Calculated properties

| compound | symmetry | case | functional | remark | result |
|---|---|---|---|---|---|
| the gas-phase dissociative ionization e⁻ + SiEtCl3 → SiEtCl2 + Cl⁺ + 2 e⁻ | - | - | B2GP-PLYP-D3(BJ)//ωB97X-D3(BJ) | not checked against measurements | thermochemical threshold at 0 K 17.62 eV |
| a shorted capacitor of polar (Pca21) Hf0.5Zr0.5O2 (001) between Ti-ended TiN(111) electrodes | - | 10 cation planes thick, ordered alloy, rock-salt TiN strained to fit the film, abrupt single-domain model, polarization counted from cubic fluorite | TASK on r2SCAN+rVV10 geometries | the same calculation in HSE06 missed its lab check; the film became distorted at an interface | electron injection barrier at the electrode from which the polarization points away 1.07 eV; electron Schottky barrier height with polarization pointing toward the interface 0.58 eV; E_F − E_V at the interface that the polarisation points away from 4.25 eV; hole Schottky barrier height with polarization pointing toward the interface 4.74 eV |
| a-In–Ga–Zn–O with cation ratio In:Ga:Zn = 2:1:3 | - | Ga atom (with a share of the trapped electrons; neighbours O at 1.85, 1.93 and 1.98 Å; nearest metal Ga at 2.41 Å; 4.66 Å from the defect) at interstitial H (charge -1; as a hydroxyl; nearest metals Ga at 2.4 Å, Zn at 2.5 Å, Zn at 2.5 Å, In at 2.5 Å and Zn at 2.6 Å) | HSE06 ΔSCF on r2SCAN geometries | not checked against measurements; a learned potential made the glass; it may ionize in a larger cell; metals trap two of the electrons, and in HSE06 such forms are almost never as stable as charge +1; includes a lasting rearrangement of the glass; without the cell's charged background, about 0.2 eV higher per unit of positive charge | Ga 2p XPS binding energy shift vs. the mean over Ga atoms in the defect-free film -0.82 eV |
| bixbyite diindium trioxide | Ia-3 | interstitial Mg, charge +2, no free-carrier scattering, 1e20 defects/cm³, 300 K, relaxation-time approximation | PBEsol (partly with r2SCAN force constants) + T-matrix and Boltzmann transport | the same calculation in r2SCAN missed its lab check on dopants that give free carriers; the defect's scattering is probably a little low | upper cutoff frequency for 50% of the cumulative phonon thermal conductivity 1.3 THz; phonon mean free path Λ corresponding to a normalized cumulative thermal conductivity of 50% 140 nm |
| Al(Me-amd)(CH3)2 adsorbed on Al-terminated RuAl(100) | - | Me-amd: N,N'-dimethylacetamidinate | rev-vdW-DF2 | - | minimum Al-Al bond length between adsorbate and surface 2.58 angstrom; d(Al_ads–Ru_surf), shortest 2.69 angstrom; d(C_ads–Al_surf), shortest 2.18 angstrom; d(N_ads–Al_surf), shortest 2.02 angstrom; maximum Al-C bond length within the adsorbate 2.13 angstrom; Al–N bond length in the adsorbate 1.95 angstrom |
| the reaction NH2* + O* → NH* + OH* on TiN(100) | - | - | non-spin-polarized r2SCAN+rVV10//rev-vdW-DF2 in VASP | the same calculation in rev-vdW-DF2 missed its lab check; these minima needn't be the lowest | intrinsic forward barrier from the minimum immediately before the transition state 0.663 eV; reverse barrier from the local minimum just after the transition state 0.109 eV |
| gas-phase conversion of NbF5 to Nb(SiH3)F4 via silylation by Si2H6 with release of SiH3F | - | - | ωB97X-D3(BJ) | - | newly formed Nb–Si bond distance in product 1 2.61 angstrom; Mayer bond order of the new Nb-Si bond in the first product 0.98; first product's Hirshfeld charge on niobium 0.95 e; newly formed Si–F bond distance in product 2 1.61 angstrom; BO_Mayer(Si–F) of the new bond in product 2 1.06; Hirshfeld atomic charge of Si in the second reaction product 0.43 e |
| K + Re system (two neutral atoms in free space) | - | lowest electronic state found, classical scattering by the repulsive part of the potential, by centre-of-mass energy | scalar-relativistic CCSD(T) | not checked against measurements; less sure, as one determinant describes the pair poorly | momentum transfer cross-section σ_mt at a collision energy of 100 eV 4.26 Å²; momentum transfer cross-section σ_mt at a collision energy of 300 eV 2.65 Å²; momentum transfer cross-section σ_mt at a collision energy of 1000 eV 1.45 Å² |
| the product complex of the gas-phase protolysis Ni(CH2CHCH2)Cp + HI → Ni(CH2CHCH2)I + CpH | - | singlet | ωB97M-V//ωB97X-D3(BJ) | not checked against measurements | enthalpy relative to the separated reactants at 298 K -61.7 kJ mol⁻¹ |
| elementary step *HCl + *O → *OH + *Cl on the Si-terminated (011) surface of IrSi (lattice parameters b < a < c) | - | - | optB88-vdW//rev-vdW-DF2 | not checked against measurements | reaction energy at infinite separation of the adsorbed species -2.41 eV |
| Ge (Fd-3m) with As on 3.12% of the Ge sites (1.4×10²¹ cm⁻³) | - | periodic array of neutral dopants, at the undoped r2SCAN lattice, no spin-orbit coupling, conduction band edge taken at L | HSE06 on r2SCAN geometries | not checked against measurements | doped-to-undoped band velocity ratio at the Fermi surface, corrected for supercell band folding 1; fraction of spectral weight remaining in the unfolded band at the Fermi surface (FS) 86 %; As-projected weight of the band at E_F 7.5 %; site-projected band weight at the Fermi surface (replaced atom, before doping) 3.1 % |
| amorphous Ga-Zn oxide (Ga:Zn = 1:5) | - | O atom (bonded to 1 Ga and 3 Zn; to 1 Ga and 2 Zn without the defect; 3.92 Å from the defect) at an O vacancy holding two H (charge +2; as one H on metal and a hydroxyl; the missing O was bonded to 4 Zn; nearest metals Zn at 2.1 Å, Zn at 2.2 Å, Zn at 2.3 Å, Zn at 2.8 Å and Zn at 3.7 Å) | HSE06 on r2SCAN geometries | such values missed their lab check; a learned potential made the glass; the sign means little, as η is near 1 | nuclear quadrupole coupling constant C_Q of ¹⁷O 1.85 MHz |
| a-InGaZnO4 (low density, 5.24 g/cc) | - | O atom (bonded to 1 In, 1 Ga and 1 Zn; 2.32 Å from the defect) at an O vacancy holding one H (charge -1; as H on metal; the missing O was bonded to 2 Ga and 1 Zn; nearest metals Ga at 1.4 Å, Ga at 1.4 Å, Zn at 1.9 Å, Ga at 3.8 Å and In at 3.8 Å) | r2SCAN | such values missed their lab check; a learned potential made the glass; metals trap two of the electrons, and in HSE06 such forms are almost never as stable as charge +1 | nuclear quadrupole coupling constant C_Q of ¹⁷O -7.09 MHz; electric-field-gradient (EFG) asymmetry η 0.68 |
| Si(001)-2×1 with adsorbed Cl on all spectator sites | - | band of the Si-Se stretch of SeH bonded to Si (mixed with the motion of the slab's own bonds; one mode per cell) at the reacting site after the step H2Se(g) → SeH* + H* (at the two atoms of one dimer (bare Si and bare Si)), 2.4 nm² cell | PBEsol | the product may have lower forms | average bond length for the stretching mode 2.285 angstrom |
| GaN | P63mc | H on N's site at the threading edge (a-type) dislocation, Burgers vector 1/3⟨11-20⟩, line along [0001], glide plane (1-100), core structure: 5/7 ring, one defect per 10.4 Å of line | r2SCAN | this method missed its lab check in Si | binding energy to the dislocation, positive if they attract, Fermi level 51% of the way up the gap, charge 0 at the core and +2 in the bulk 4.57 eV; defect–dislocation binding energy for q = 0, positive for attraction 5.52 eV |
| CHCHCHC(a) → CHCHC(a) + CH(a) on the rhodium (111) surface | - | - | optB88-vdW//rev-vdW-DF2 | the same calculation in rev-vdW-DF2 missed its lab check | activation energy from the adsorbed reactant 0.94 eV |